We ran DFT-PBE on a Fe₂S₃(0001) slab (No. 167) (t_film = 4.6 Å) (remark: doubtful) and found that its N(E) within ~0.2 eV of EF is 1.214 states/eV per atom. We ran DFT-PBE on FeTi₂S₄ (No. 12) and found that its N(E) within ~0.2 eV of EF is 0.549 states/eV per atom. When a hexagonal GeO₂(0001) slab (t_film = 9.5 Å) is calculated with DFT-HSE06, the calculated E_gap is 5.21 eV. Measurements on bulk GeO2 (hexagonal, quartz type, P3121) find a band gap of 6.6 eV. When a sheet of NbZrS₂Te₂ (No. 10) (2-layer slab) is calculated with optB88-vdW, the E_vac − EF is 4.96 eV.